First-principles data

According to DFT (r2SCAN), LaCu2P2(10-11) (P-3m1) (12.1 Å thick film) has a γ_surf of 0.6 J m-2. According to r2SCAN+SOC, MgHfAs2(11-20) (R3m) (7.6 Å thick film) (remark: doubtful: it includes the strain energy of another functional's geometry) has a γ_surf of 0.9 J m-2. According to PBEsol+D3(BJ), Na4SnSe4(101) (P-421c) (10.8 Å thick film) (remark: doubtful: it includes the strain energy of another functional's geometry) has a γ_surf of 0.5 J m-2. According to DFT (r2SCAN), UPtGe(100) (Imm2) (8.7 Å thick film) (remark: doubtful: it includes the strain energy of another functional's geometry) has a γ_surf of 1.5 J m-2.